Formula & Space group & Case & Functional & Result \\
\hline
barium monoferrite & Cmc2_1 & element: Fe & PBEsol+U+V (U and V by linear response) & maximum local magnetic moment (PBEsol+U+V) 3.58 Bohr magnetons \\
Fe5SiO8 & R3m & - & r2SCAN+U & maximum magnetic moment on an individual atom 3.87 Bohr magnetons; volume magnetization μ0M 0.96 T; energy of the lowest non-ferromagnetic order relative to the ferromagnetic state -129 meV per magnetic atom \\